DFT results

Crystal	Symmetry	Case	Functional	Remark	Isotropic ¹³C hyperfine coupling a [MHz]	Axial ¹³C hyperfine coupling b (A∥ = a + 2b) [MHz]	Net spin on the atom (in its Voronoi cell) [electrons]	Net s spin on the atom (in its PAW sphere) [electrons]	Net p spin on the atom (in its PAW sphere) [electrons]
3C-SiC	F-43m	interstitial Si, 3C polytype, charge +2, spin 1, about C3v symmetry, nucleus: C with 4 Si at 1.88 to 1.89 Å, 5.67 Å from the atom with the most spin, mean of 9 alike	HSE06	the ground state is unsure; the cell is far too small for this state	7.69	0.04	0.004	0.002	-0.001
C	Fd-3m	O on C's site next to O on C's site, charge +1, spin 1/2, about Cs symmetry, nucleus: C with 4 C at 1.54 to 1.55 Å, 2.51 Å from the atom with the most spin, mean of 2 alike	HSE06	-	13.7	1.41	0.010	0.002	0.006